Crystal; Space group; Functional; Resistivity times mean free path along worst axis [×10⁻¹⁶ Ω m²]
NiY₂Zn₂; C2/m, no. 12; r²SCAN; 26.1